compound, space group, method, volume per atom [A^3/atom]
MoCrN, P4/nmm, HSE12s, 10.2